Calculated properties

ordered Ge$_{0.25}$Si$_{0.75}$O$_2$ [P2/m], +2% biaxial strain in the (001) plane, other dimensions held
functional: DFT-PBE
mean distance to the nearest neighbour: 1.827 Å
shortest distance from Si to its first shell of neighbours: 1.804 Å
longest distance from Si to its first shell of neighbours: 1.857 Å

scheelite-type silver pertechnetate, +3% uniaxial strain along [001]
functional: DFT-PBE
remark: doubtful
hole mass (harmonic mean over directions): 2.289 m_e

MgCu2CoO4 [Pm]
functional: DFT-PBEsol
density of states within about 0.4 eV of the Fermi level: 0.790 states/eV per atom
largest spin moment on one atom: 2.191 μB

Si$_2$CO$_6$ [C222]
functional: r2SCANh
calculated band gap: 7.54 eV

CdSn$_3$O$_4$ [P4mm]
functional: PBE+D3(BJ)
formation energy: -1.22 eV per atom

HgSiN$_2$ [I-42d], at 2.5 GPa
functional: DFT (LDA)
volume: 11.6 Å³ per atom

Bi2PtSnO6 [R-3]
functional: DFT-PBEsol
density: 9.622 g/cm³
mean distance to the nearest neighbour: 2.191 Å
lattice constant a: 5.860 Å
lattice constant c: 14.41 Å
mean distance from the Bi site to its 3 nearest neighbours: 2.353 Å

ordered Ta$_{0.2}$Nb$_{0.8}$C [P-6m2]
functional: DFT-PBE
formation energy: -0.21 eV per atom

GeSi$_2$N$_4$ [Pm], -1% biaxial strain in the (001) plane
functional: HSE06@PBE
calculated band gap: 4.99 eV

MoPF [P-6m2]
functional: MS2
magnetic moment: 0.00 μB per atom

Na2WO4 [Fd-3m]
functional: DFT-PBEsol
calculated band gap: 4.80 eV

NbTaCN [R3m]
functional: DFT-PBE
density of states within about 0.2 eV of the Fermi level: 0.292 states/eV per atom
mean Fermi velocity: 7.674 10⁵ m/s